1. O7Si3Zn in No. 9, point defect B_Si (site 2 of 3), 1 in every 12 substituted: hybrid DFT (HSE06) calculated widest gap near the Fermi level 6.004 eV, calculated gap between filled and empty levels 0.000 eV, net spin moment of the cell 1 μB, largest spin moment on one atom 0.236 μB
2. Cr3Si-type Nb3Si, point defect Cd_Si, 1 in every 8 substituted: hybrid DFT (HSE06) substitution energy 2.48 eV
3. Co4V2SiGe3 in Amm2: DFT (r2SCAN) formation energy -0.02 eV per atom
4. TiW3(0001) in No. 166, 3.7 Å slab: hybrid DFT (HSE06) (remark: doubtful) density of states within about 0.2 eV of the Fermi level 0.670 states/eV per atom
5. Hf3Mn8Nb in No. 156: DFT (PBEsol) lattice constant a 4.813 Å, lattice constant c 7.974 Å
6. Mn2FeSn in F-43m, (110) surface, 4.2 Å film: DFT (PBEsol) surface energy 1.86 J/m²
7. In4GaTe5 in Immm, (010) surface, 9.2 Å film: DFT (PBEsol) work function 4.53 eV
8. CGaTi3 in No. 65, neutral point defect Ga_i, 30-atom supercell: BEEF-vdW (remark: doubtful: the average over energy may be far from the value at the Fermi level itself, and can even change the other way) density of states within about 0.4 eV of the Fermi level 0.674 states/eV per atom
9. BaMg6Sn2 in No. 123, neutral point defect Vac_Ba, pure-element reservoirs, 36-atom supercell: DFT (r2SCAN) (remark: doubtful) formation energy 3.35 eV
10. IrLa3Pt2 in No. 12: r2SCAN+rVV10 density of states within about 0.4 eV of the Fermi level 0.582 states/eV per atom
11. AlInMg6Sr in No. 99: MS-B86bl density of states within about 0.4 eV of the Fermi level 0.407 states/eV per atom, energy of mixing from SrMg6Al2 and SrMg6In2 in the P4/mmm structure 1.007 meV/atom
12. GeRu4Si3 in No. 123: DFT (r2SCAN) lattice constant a 2.935 Å, lattice constant c 11.77 Å
13. CsS2V(100) in No. 15, 10.2 Å slab: DFT (r2SCAN) (remark: doubtful) spin polarisation near the Fermi level 8.03 %
14. Ca2MnO6Sb in No. 12, point defect As_Sb, 1 in every 4 substituted: r2SCAN+rVV10 (remark: not the ground state; doubtful) calculated widest gap near the Fermi level 0.500 eV
15. In3Al2P4As in C2, (100) surface, 13.6 Å film: DFT (r2SCAN) surface energy 1.55 J/m²
16. Cd4O2Rb4S3Se in No. 1: DFT (PBEsol) formation energy -1.01 eV per atom
17. Zr5TaSi4 in P4/m: r2SCAN+SOC density of states within about 0.4 eV of the Fermi level 0.589 states/eV per atom
18. Ba2TlNbO6 in R-3, neutral Nb vacancy, 40-atom cell, from the pure elements: DFT (PBEsol) formation energy 16.42 eV
19. Al2C3Hf2Ti3 in No. 166, neutral point defect Vac_C (next to 6 Ti), pure-element reservoirs, 40-atom supercell: DFT (PBEsol) formation energy 3.19 eV
20. Sb2S2Se in C2/m, As substituting for S (3-fold site), 1 in 12: DFT (LDA) substitution energy 1.03 eV
21. K2P2O5F2 in C2/c, Cs substituting for K, 1 in 8: DFT (PBEsol) (remark: doubtful: the cell isn't fully relaxed) calculated widest gap near the Fermi level 5.093 eV, calculated gap between filled and empty levels 5.093 eV
22. Sr3Au2Al7 in R-3m: DFT (PBEsol) lattice constant a 5.748 Å, lattice constant c 26.78 Å, density 5.499 g/cm³, mean distance to the nearest neighbour 2.841 Å, shortest distance between two atoms 2.644 Å
23. CLa3Tl in No. 221, neutral point defect La_i, 35-atom supercell: DFT (r2SCAN) largest shift of a host atom 0.622 Å
24. Fe2Pt2Ni5, (100) film, about 12 Å thick (on the ordered crystal's own axes), with Co for the outermost Ni: HISS density of states within about 0.2 eV of the Fermi level 0.293 states/eV per atom, spin polarisation near the Fermi level -25.64 %, largest spin moment on one atom 3.309 μB
25. tantalum metal (Ta) in No. 229, (001) slab, 4.9 Å slab: HSEsol density of states within about 0.2 eV of the Fermi level 0.692 states/eV per atom
26. AsBiCa2(110) in No. 123, 12.5 Å slab: r2SCAN+SOC surface energy 0.49 J/m²
27. AlCu5Ni6(001) in No. 71, 16.0 Å slab: DFT (r2SCAN) work function 4.81 eV
28. Au2PtZn in No. 123, neutral point defect Vac_Zn, 32-atom supercell: hybrid DFT (HSE06) density of states within about 0.4 eV of the Fermi level 0.163 states/eV per atom
29. In3Pd2Sc3 in No. 189: OFR2 calculated band gap 0.00 eV
30. Co2Ni in No. 141: PET-OMat-S (machine-learned potential) formation energy 0.00 eV per atom
31. MgCu2SiS4 in I-42m, (100) surface, 13.4 Å film: DFT (r2SCAN) mean distance to the nearest neighbour 2.189 Å, distance between the film's outermost nuclei 13.52 Å, shortest distance between two atoms 2.079 Å
32. La2AgP2O in C2/m, (110) surface, 8.0 Å film: DFT (PBEsol) ionization energy 3.19 eV